Calculations on a surface Ir atom (bonded to 9 Ir, and to N of the adsorbate; level with the adsorbate-free surface's top heavy atom) beside intact adsorbed pyrrole on bare Ir(111) (coverage 0.98 per nm²) with r²SCAN on r²SCAN+rVV10 geometries yield a Bader charge on Ir in the ground state of 0.11 e and a q$_{Bader}$(Ir) with the core hole (hole charge included) of -0.05 e.